First-principles data

Na4SnTe4 in P212121 by r2SCAN+rVV10 shifted to the HSE06 gap → RI at 589 nm (along a) 2.93, refractive index nb at 589 nm 3.00, refractive index along the c axis at 589 nm 2.95
ZrRh5In4 in P4/mmm by r²SCAN (remark: elastically unstable) → elastic stiffness C11 162 GPa, elastic stiffness C12 227 GPa, elastic stiffness C13 125 GPa, elastic stiffness C33 262 GPa, elastic stiffness C44 74.8 GPa, elastic stiffness C66 87.0 GPa
C12H8INO2 in Fdd2 by r2SCAN+rVV10 → effective mass of holes in the c direction 0.61 m0, hole effective mass along [100] 1.6 m0
Ta2Pt3Se8 in Pbam by r²SCAN → elastic stiffness C44 7.8 GPa, elastic stiffness C55 13.1 GPa, elastic stiffness C66 29.9 GPa
Sc5Sn in Cmmm by r²SCAN → interband contribution to ε2 at 0.5 eV 67, interband contribution to ε2 at 0.75 eV 48, interband contribution to ε2 at 1 eV 31, interband contribution to ε2 at 1.25 eV 21, interband contribution to ε2 at 1.5 eV 17, interband contribution to ε2 at 2 eV 14
Ni5Zn2GeB2 in P4/mbm by r²SCAN → EFG tensor eigenvalue Vzz for Zn 2.50 ×10²¹ V/m², zinc electric field gradient (EFG) asymmetry parameter 0.13, magnitude of the Zn quadrupole coupling constant 7.38 MHz, highest pure quadrupole resonance frequency of zinc 2.21 MHz, EFG tensor eigenvalue Vzz for Ge 6.28 ×10²¹ V/m², germanium electric field gradient (EFG) asymmetry parameter 0.00
LaSnBi in Cmcm by r2SCAN+rVV10 (remark: metallic, and in good metals electrons carry most of the heat) → ratio of bulk to shear moduli (K/G) 1.62, speed of sound (longitudinal) 3.54 km s⁻¹, transverse speed of sound 2.06 km s⁻¹, average elastic wave velocity vm 2.28 km s⁻¹, θ_Debye 216 K, κph,min 0.43 W/m-K
Ba2GaZrTe5 in Cmc21 by r2SCAN+rVV10 → DOS(EF) (with SOC) 0.32 per eV per atom
Ca2YbReO6 in P21/c by r²SCAN → ΔHf -2.83 eV atom⁻¹
In4Se5S in C2/m by r2SCAN+rVV10 → small-sphere absorption in water over the 400–700 nm range 4.7 μm²/μm³, small-sphere absorption in water over the 700–1350 nm range 1.9 μm²/μm³
K6SnI8 in Fm-3m by r2SCAN+rVV10 → elastic stiffness C11 29.1 GPa, elastic stiffness C12 3.3 GPa, elastic stiffness C44 3.6 GPa
HfPd2Si2 in I4/mmm by r²SCAN → ωp 5.69 eV, Fermi velocity vF (rms) 6.83 ×10⁵ m/s, bulk resistivity × electron mean free path 10.9 ×10⁻¹⁶ Ω m², ωp,min 4.89 eV, maximum plasma frequency 7.03 eV, figure of merit ρλ along the optimal transport axis 7.95 ×10⁻¹⁶ Ω m²